First-principles data

compound, symmetry, case, theory, remark, result
gaseous ZrEtCl2⁻, -, "singlet, rearranged, anion of: dichloro(ethyl)zirconium", ωB97X-D3(BJ), a ground state's spin is unsure, Zr-C distance (min.) 2.234 Å; Zr-Cl distance (min.) 2.420 Å
WBr5* → WBr4* + Br* on W(110), -, -, optB88-vdW//rev-vdW-DF2, this method puts whole depositions too far uphill, energy of reaction with all species adsorbed separately -1.11 eV
the gas-phase dissociative ionization e⁻ + PhNHMe → Ph⁺ + NHMe + 2 e⁻, -, parent molecule: N-methylaniline, r2SCAN-D4//ωB97X-D3(BJ), -, thermodynamic threshold (T = 0 K) 12.21 eV
amorphous Al2O3 with 7.2 OH per nm², -, "MoO2Cl2 adsorbed on a full inhibitor layer of butanoic acid (bound by nPrCOOH + OH* → C4H7O2* + H2O; 4.5 per nm²), 1.11 nm² cell", r2SCAN+rVV10, one patch of a glass that a learned potential made; the slab has a lower form, "shortest distance from the molecule's Mo to an inhibitor's H 3.24 Å; vertical position of the precursor's Mo atom relative to the topmost non-hydrogen atom of the unperturbed layer, positive above -0.1 Å; total Bader charge of the adsorbed molecule -0.01 e"
perovskite SrTiO3 supercell of 8 formula units with 2 Sr replaced by Y and another 1 Sr removed, -, "lowest arrangement found, stress-free, space group Pmm2", GGA-PBEsol, not checked against measurements, "softest optical mode frequency at Γ (39 atoms per cell, LO-TO splitting not included) 54 cm⁻¹; highest Γ-point optical phonon frequency (39-atom cell, without LO-TO splitting) 818 cm⁻¹"
a-InGaZnO (In:Ga:Zn = 1:2:1), -, "H atom (neighbours In at 1.81 Å (which has 4 O); nearest O at 2.55 and 2.66 Å) at an O vacancy holding one H (charge +1; as H on metal; the missing O was bonded to 3 In and 1 Ga; nearest metals In at 1.9 Å, In at 2.5 Å, In at 2.6 Å, Ga at 2.7 Å and Zn at 3.0 Å)", HSE06 on r2SCAN geometries, "such values missed their lab check, which had only other elements; a learned potential made the glass; includes a lasting rearrangement of the glass", ²H quadrupole coupling constant C_Q 0.055 MHz; EFG asymmetry parameter η 0.12
bare Cu(111), -, "reaction HfCp(NMe2)3 → Hf(C5H5)(NMe2)2* + NMe2* (HfCp(NMe2)3 = (cyclopentadienyl)tris(dimethylamido)hafnium) at a full inhibitor layer of butylamine (bound by BuNH2 → C4H10N* + ½ H2; 6.1 per nm²), less one molecule per cell,, 1.48 nm² cell, gas at 10 Pa", transition-state theory on rev-vdW-DF2//r2SCAN+rVV10, "not checked against measurements; a surface atom is drawn up, over an unknown barrier; from a constrained structure, not a true saddle; its electronic state is in doubt; the final products' energy is unknown; with estimated vibrations", "log10 of the site-normalized net reaction rate in s⁻¹ at 150 °C, with competing channels neglected -53.6; log10 of the site-normalized net reaction rate in s⁻¹ at 250 °C, with competing channels neglected -44.4; log10 of the site-normalized net reaction rate in s⁻¹ at 350 °C, with competing channels neglected -38.2"
Si4O5N2/Si(001), -, "Si dangling bond (backed by three Si, a model of the Pb1 centre) near the interface, 1.0 Å into the Si from interface 2, total charge +1, reaction: Si-H → bare Si + H in a nearby bond", HISS, one path at one site in one model; the products have a lower arrangement; the same calculation in HSE06 missed its lab check, energy of the final state relative to the neutral passivated site alone and a hole at the valence edge of Si 1.73 eV
perovskite BaTiO3 with 1 Sc and 1 Ta both substituting for Ti per 8 formula units, -, "lowest arrangement found, stress-free, space group Cm, pseudocubic axes a ≤ b ≤ c", GGA-PBEsol, "the same calculation in r2SCAN+rVV10 missed its lab check; the cell is polar, so this may be a frozen ferroelectric's response", soft-mode frequency ω_s in the a direction 148 cm⁻¹; ω_soft (E ∥ b) 148 cm⁻¹; polar soft-mode frequency ω_SM along c 162 cm⁻¹; fraction of the a-axis ionic permittivity due to the soft mode 0.23; soft-mode fraction of the ionic dielectric constant along b 0.23; proportion of the ionic dielectric response along c arising from the soft phonon 0.25
Pca2_1 ZrO2 (101) slab in vacuum (8 cation layers), -, "polar axis c, with 1 × (O replaced by NH) on each face per 37 Å² cell", r2SCAN+rVV10, not checked against measurements; includes the effect of the field from its faces' net charge; it may have no barrier to the lower form; only metastable, excess normal force per unit width per face along the 5.06 Å cell edge (positive in tension) -3.31 N/m; excess stress per surface transverse to the 5.06 Å cell edge (positive values tensile) 1.64 N/m; magnitude of the excess stress σ_xy per face (x along the 5.06 Å cell edge) 0.10 N/m
amorphous HfF4 model, -, "reaction Hf* + 4 F* + Sn(acac)2(g) → Hf vacancy + HfF3(acac)(g) + SnF(acac)(g) at a top Hf atom (originally bonded to 6 F), 1.39 nm² cell", r2SCAN+rVV10, this method missed its lab check on which materials etch; one site of one small amorphous model, ΔE_rxn per atom removed (overall reaction) 2.47 eV
gaseous MoCl(CO)4, -, name: tetracarbonylchloromolybdenum, ωB97M-V//ωB97X-D3(BJ), -, Mo 4d weight in the hole orbital created by vertical ionization 56 %; O 2p weight in the hole orbital created by vertical ionization 16 %; Cl 3p weight in the hole orbital created by vertical ionization 12 %; C 2p weight in the hole orbital created by vertical ionization 12 %; hole-orbital RMS radius (vertical ionisation) 1.9 Å
bare Mo(110), -, "C atom (in CH3Al; bonded to 3 H and Al) of reacted AlHMe2 (split into CH3Al (on Mo), H (on Mo) and CH3 (on Mo)), coverage 0.89 per nm²", RPBE ΔSCF on r2SCAN+rVV10 geometries, "not checked against measurements; other products may be lower; a charge-transfer final state, so the main line may lie higher", "core-level C 1s binding-energy shift (relative to C bonded to 3 H and Al in gaseous AlHMe2, after adding the adsorbate-free surface's work function) -1.80 eV"
NH2 adsorbed on Hf/N-terminated HfN(100), -, -, rev-vdW-DF2, this method missed its lab check; the program warned about an electronic state, "E_f (vs. NH3(g), H2(g)) -1.13 eV"
rutile SnO2, P42/mnm, "Mg on Sn's site, charge -1, spin 1/2, about Cs symmetry, nucleus: Sn with 6 O at 2.06 to 2.07 Å, 4.82 Å from the atom with the most spin, mean of 2 alike", DD-PBE0 on HSE06 geometries, the isotropic part lacks core polarization, a_iso(¹¹⁹Sn) 13.2 MHz; ¹¹⁹Sn dipolar hyperfine coupling T (A∥ = a_iso + 2T) -0.70 MHz
hcp Ru(0001) / Pmmn Cu3Al(100) junction, -, "listed from the bottom up, matched at 4:1 surface cells, strained by up to 2.6%, close-packed rows parallel", LAK + Landauer transport, the same calculation in r2SCAN missed its lab check on sharp joins of pure metals; an idealized interface, RA product 1.30 fΩ m²; average reflection probability R for electrons incident from the lower Ru side 72.2 %; average electron reflection probability on incidence from the upper Cu3Al 53.0 %; Landauer conductance per unit cross-sectional area 0.4814 ×10¹⁵ S/m²